First-principles data

Formula & Symmetry & Method & Heat of formation [eV per atom] \\
\hline
cubic SrIn$_2$O$_4$ & Fd$\bar{3}$m, no. 227 & r²SCAN & -2.18 \\